Simulation summary

[PET-OMAD-S+D3(BJ) (machine-learned potential)] ScPS4 (I-4): lowest ω_opt(Γ) (< 0 if imaginary) = 94.40 cm-1
[LDA] GeSb2Se2Te2 (I-4m2): E_form = -0.03 eV atom⁻¹